ordered Sn0.6Si0.2Ge0.2 [Pm] was studied in optB88-vdW (remark: doubtful: it includes the strain energy of another functional's geometry), where its excess enthalpy over a mechanical mixture of Cm Sn3Ge2 and Cm Sn3Si2 equals 1.951 meV/atom.